Computed values

Task: estimate the GGA-PBEsol result for rhombohedral CrFe3 [R-3m, No. 166].
Answer: net moment 1.37 μB/atom

Task: estimate the mBEEF result for trigonal V2Pt2Se5Te3 [P3m1, No. 156] (spins alternating (0001) planes).
Answer: net moment 0.00 μB/atom

Q: What does LDA+U give for rhombohedral Cm3CdO4 [R-3m, No. 166]?
A: The net moment is 0.00 μB/atom.

Q: What does BEEF-vdW give for cubic Ta3NbFe4Co4Ga4 [P-43m, No. 215] (at 4 GPa)?
A: The net moment is 0.25 μB/atom.

Q: What does LDA give for hexagonal MoMnGe [P-62m, No. 189]?
A: The net moment is 0.48 μB/atom.

Q: What does r²SCAN give for orthorhombic CuCoVO4 [Cmcm, No. 63]?
A: The net moment is 0.00 μB/atom.

Q: What does HSE12s give for Co3Pd2Ge3 [P3m1]?
A: The net moment is 0.81 μB/atom.

Q: What does GGA-PBEsol give for ferberite (FeWO4) (+0.75% biaxial strain in the (001) plane)?
A: The net moment is 0.67 μB/atom.

Task: estimate the BEEF-vdW result for rhombohedral LiOsCl6 [R-3, No. 148].
Answer: net moment 0.38 μB/atom

Q: What does LDA give for cubic MnAl [Pm-3m, No. 221] (+0.5% biaxial strain in the (110) plane)?
A: The net moment is 0.95 μB/atom.

Q: What does HSEsol give for triclinic Gd2Co2B3C [P1, No. 1] (at 1.5 GPa)?
A: The net moment is 2.04 μB/atom.

Q: What does HSE06 give for orthorhombic Pt3Ni3Cd2 [Pmmm, No. 47]?
A: The net moment is 0.37 μB/atom.